Simulation summary

PdK2F3Cl [Amm2], neutral chlorine-on-palladium antisite (Cl_Pd), 28-site supercell | r2SCAN+rVV10 | total spin magnetic moment of the cell 1 Bohr magnetons | highest spin magnetic moment among all atomic sites 0.176 Bohr magnetons
BaBi2F12 [P-1], neutral F vacancy (site 3 of 6), 30-atom cell | SCAN+rVV10 | total spin magnetic moment of the cell 1 Bohr magnetons | highest spin magnetic moment among all atomic sites 0.242 Bohr magnetons